Simulation summary

NbWRhIr (I-4m2) by r²SCAN => volume per atom 15 A^3/atom
Sc2Te5O13 (No. 2) by r2SCAN+rVV10 => electron effective mass me* (45° off the b-axis) 1.4 m0, electron effective mass at 39° from the c axis 1.6 m0, mn* at 21° to the bc-plane normal 3.4 m0